Simulation summary

Q: What does DFT (PBEsol) give for ZrCoRh2 (#123)?
A: The shear modulus of elasticity is 105 GPa and the modulus of elasticity in tension is 271 GPa.

Task: estimate the DFT (r2SCAN) result for Mn6O6TeF6 (#148).
Answer: shear modulus of elasticity 37 GPa and modulus of elasticity in tension 99 GPa

Task: estimate the DFT (r2SCAN) result for FeRu3 (#221).
Answer: shear modulus of elasticity 143 GPa and modulus of elasticity in tension 362 GPa

Task: estimate the r²SCAN+U result for VO2(M2) (#12).
Answer: shear modulus of elasticity 100 GPa and modulus of elasticity in tension 260 GPa